GaMoF<sub>6</sub> (R-3, rhombohedral), (0001) surface plane, terminated by half a layer of Ga, with 3 F beneath
functional: r2SCAN+U
change in distance of the outermost Ga atoms from the slab midplane on relaxation: 0.34 angstrom